First-principles data

| compound | space group | method | net magnetization [μ_B/atom] |
|---|---|---|---|
| monoclinic CrCo3P4 | Pm, monoclinic | DFT-r2SCAN | 0.00 |
| CsNpTaO6 | Imma | r2SCAN+U | 0.00 |
| monoclinic Cs2Sc2NpS6 | C2/m, monoclinic | r2SCAN+rVV10 | 0.00 |
| Na3InPa2Te6 | C2/m | r2SCAN+rVV10 | 0.00 |
| orthorhombic Gd2Pt3InGa4 | Cmc21, orthorhombic | DFT-r2SCAN | 0.00 |
| tetragonal NaYbCu2F8 | I422, tetragonal | r2SCAN+U | 0.08 |
| monoclinic AgCoCl4 | P2/c, monoclinic | r2SCAN+U+rVV10 | 0.00 |
| orthorhombic Sc3P | Cmcm, orthorhombic | DFT-r2SCAN | 0.00 |
| tetragonal MnNi6Ir | P4/mmm, tetragonal | DFT-r2SCAN | 1.23 |
| tetragonal V4Mn5Fe | P4/mmm, tetragonal | DFT-r2SCAN | 0.70 |
| MnCrNbO6 | P42nm | r2SCAN+U | 0.00 |
| orthorhombic CuTa2O6 | Imm2, orthorhombic | DFT-r2SCAN | 0.00 |